Calculated properties

[r2SCAN] Ir₃In₆Te(1 0 0) surface (space group Fmm2, No. 42) (remark: on (100), C next to Ir, O to In): ΔE‡_diss from CO₂(g) (r²SCAN) = 0.34 eV, kinetic barrier to dissociation of surface-bound CO₂ with the r2SCAN meta-GGA = 0.68 eV, TS energy for CO₂ bond scission calculated with the r2SCAN meta-GGA = 0.34 eV, dissociative chemisorption energy of CO₂ with fragments on neighbouring sites at the r²SCAN level = -0.84 eV